GaMe3 adsorbed on amorphous Al2O3 with 7.2 OH per nm², molecularly adsorbed at 0.90 per nm² / r²SCAN+rVV10 (remark: one small patch, and a learned potential made the glass; the surface is metastable, as it has a lower form; a bond of the surface opens) / shortest bond from adsorbate Ga to surface O 2.06 Å / largest change in Ga-C bond length on adsorption 0.032 Å
GaCl3/α-quartz SiO2(0001), geminal silanol density 9.7 nm⁻², molecularly adsorbed at 0.70 per nm² / r²SCAN+rVV10 / shortest bond from adsorbate Ga to surface O 2.00 Å / shortest hydrogen bond (O-H···Cl, from the surface's H to the acceptor) 2.23 Å / largest change in Ga-Cl bond length on adsorption 0.071 Å